DFT results

| crystal | case | method | result |
|---|---|---|---|
| gaseous MoO2(OH)2 | name: dihydroxodioxomolybdenum | ωB97X-D3(BJ) | shortest center-to-ligand Mo-O distance 1.670 Å; maximum centre-to-ligand Mo–O distance 1.873 Å; minimum bond angle θ(O–Mo–O) 109 degrees; ∠(O–Mo–O)_max 110 degrees |
| Mn–Tc pair (neutral atoms, isolated) | lowest-energy state found, μ > 0 for Tc(δ+) polarity | scalar-relativistic r2SCAN | electric dipole moment at an internuclear distance of 1.2 Å -0.16 D; electric dipole moment at an internuclear distance of 1.3 Å -0.02 D; electric dipole moment at an internuclear distance of 1.4 Å 0.11 D; electric dipole moment at an internuclear distance of 1.5 Å 0.27 D; electric dipole moment at an internuclear distance of 1.6 Å 0.36 D; electric dipole moment at an internuclear distance of 1.8 Å 0.62 D |